Sn3Li4GeN4O4 (P1)
functional: MACE-MPA-0 (machine-learned potential)
shear modulus (Hill average): 40.58 GPa
Young's modulus (Hill average): 101.0 GPa
highest zone-centre vibration of the computed cell: 694.7 cm⁻¹
energy of mixing from LiSnNO and LiGeNO in the Pca21 structure: 2.178 meV/atom
Poisson's ratio (Hill average): 0.244
longitudinal speed of sound in a polycrystal: 5.102 km/s

(110)-oriented thortveitite-type Sc2Si2O7 surface, t_film = 10.1 Å
functional: PET-OMAD-S (machine-learned potential)
surface energy: 0.9 J/m²

InScO3 (R-3), neutral Sc vacancy (V_Sc), 40-atom cell, μi = μi(pure element)
functional: PBEsol
defect formation energy: 13.7 eV

CdO, (001)-oriented film, t ≈ 7 Å, outermost Cd atoms replaced with Mn
functional: PBEsol
net moment: 1.7 μB per atom

W3ZrHf2N6 (P-6), neutral antisite W on the Hf sublattice (W_Hf) (site 2 of 2), 36 atoms per supercell
functional: PBEsol
density of states within about 0.4 eV of the Fermi level: 0.212 states/eV per atom

HfN (P63/mmc), (10-10) surface, 8.1 Å film
functional: r2SCAN
remark: doubtful: it includes the strain energy of another functional's geometry
surface energy: 2.2 J/m²

D03 LaMg3, Nd on the La site (Nd_La), 1/8 substitution
functional: PBEsol
remark: doubtful
density of states within about 0.4 eV of the Fermi level: 0.683 states/eV per atom
spin polarisation near the Fermi level: 26.42 %

(100)-oriented NbVO4 surface (I-4m2), t_film = 3.9 Å
functional: LDA+U
net moment: 0.3 μB per atom

GaInSSe (R3m), isolated sheet, 2L
functional: PBE+D3(BJ)
cleavage energy: 0.3 J/m²

TaHfTe4 (P2/m)
functional: r²SCAN+rVV10
energy of formation: -0.7 eV per atom

edgarbaileyite (Hg6Si2O7), isolated sheet, 1L
functional: PBE+D3(BJ)
energy of formation: -1.0 eV per atom

Al2InAsSb2 (P3m1)
functional: LDA
calculated band gap: 0.0 eV

Zn2MgSi2GeP6 (Cm)
functional: PBEsol
energy of formation: -0.2 eV per atom

Al2Ga2PN3 (I-42m)
functional: LDA
energy of formation: -0.9 eV per atom

(010)-oriented α-V2O5 surface (Pmmn), t_film = 11.6 Å
functional: LDA
surface energy: 0.9 J/m²

alpha-Sr2VO4 (I4/mmm), (001) surface, 12.6 Å film
functional: AM05
remark: doubtful: it includes the strain energy of another functional's geometry
surface energy: 0.7 J/m²